Simulation summary

crystal, space group, theory, average volume per atom [Å³ per atom]
Sr3Al4Sn2, P-62m, r²SCAN, 26.6
RhZr5, C2/m, r²SCAN, 21.2